Calculated properties

Formula & Symmetry & Case & Theory & Result \\
\hline
In$_{3}$Rh$_{2}$La$_{3}$ & P$\bar{6}$2m & on the lattice of Sc3Rh2In3 & HSE06 & average DOS within approximately ±0.2 eV of the Fermi level 0.601 states/eV per atom \\
Zr4C2TeSe & P-6m2 & - & MACE-MPA-0 (machine-learned potential) & lowest Γ-point phonon frequency excluding acoustic modes (imaginary reported as negative) 79.74 cm-1 \\